compound; space group; system; functional; result; experimental value
carbon dioxide (CO2); C2; under biaxial strain of -3% in the (001) plane; GGA-PBEsol; "a 5.879 Å; unit-cell parameter b 9.692 Å; unit cell dimension c 4.049 Å; mass per unit volume 2.751 g/cm^3; average nearest-neighbor distance 1.380 Å; shortest C–neighbor distance in the first coordination shell 1.367 Å"; unstrained CO2 (solid, Pa-3): density = 1.53 g/cm³ (solid)
ZrWO5; I4mm; at 6 GPa; GGA-PBE; "a 5.321 Å; unit cell dimension c 9.381 Å; mass per unit volume 4.439 g/cm^3; average nearest-neighbor distance 1.860 Å; mean Zr-site bond distance (CN = 5) 2.005 Å"; -
NaTlZn2H6; P4/mmm; at a pressure of 5 GPa; GGA-PBEsol; "a 3.591 Å; unit cell dimension c 7.539 Å; mass per unit volume 6.222 g/cm^3; average nearest-neighbor distance 1.950 Å"; -
La2Sb; I4/mmm; -; GGA-PBE; "a 4.658 Å; unit cell dimension c 18.22 Å; mass per unit volume 6.713 g/cm^3; average nearest-neighbor distance 3.324 Å"; a = 4.626, c = 18.06 Å (powder, 298 K, X-ray diffraction), density = 6.87 g/cm³ (298 K, X-ray density)